First-principles data

## PtCuAl3 [P-3m1], Pb substituting for Al (next to 6 Al, 1 Cu and 4 Pt), 1 in 18
rSCAN results
average DOS within approximately ±0.4 eV of the Fermi level: 0.206 states/eV per atom

## NbMoCN [P3m1]
DFT (PBE) results
average DOS within approximately ±0.4 eV of the Fermi level: 0.391 states/eV per atom